Calculations on ordered Mg$_{0.25}$Zn$_{0.75}$S (space group P3m1, No. 156) with BLYP yield a formation energy per atom of -1.1 eV atom⁻¹.
With r²SCAN+D3(BJ)-ATM, we obtain for BaNaSeF (space group P4/nmm, No. 129) a formation energy per atom of -2.7 eV atom⁻¹.
Calculations on Nb$_{2}$SrO$_{6}$ (space group C2/m, No. 12) with SOGGA yield a formation energy per atom of -2.9 eV atom⁻¹.
Calculations on Pt2Mg3In (space group Pn-3m) with MS-PBEl yield a formation energy per atom of -0.6 eV atom⁻¹.